Computed values

AbA CbC-stacked heterobilayer of Janus H-MoSTe (S-Mo-Te from bottom to top) on WSe2, anion positions in capital letters, lowest plane first, strained to remove the lattice mismatch | rev-vdW-DF2 (remark: not checked against measurements) | valence band edge referenced to the upper vacuum level: -3.883 eV | CBM vs. vacuum (top surface): -3.529 eV
bilayer 3R-MoS2 with stacking sequence AbA-BcB from bottom to top, biaxially strained by -4%, stacking written from the bottom layer up, anion sites capitalized | r²SCAN+rVV10 (remark: not checked against measurements) | K-point valence band edge referenced to the upper vacuum level: -6.022 eV | fraction of the VBM state localized on layer 1 from the bottom: 0.00 % | fraction of the VBM state localized on layer 2 from the bottom: 100 % | CB edge position (0.54 of the way from the zone centre to K) vs. top vacuum level: -4.347 eV | CBM weight on layer 1 from the bottom: 56 % | CBM weight on layer 2 from the bottom: 44 %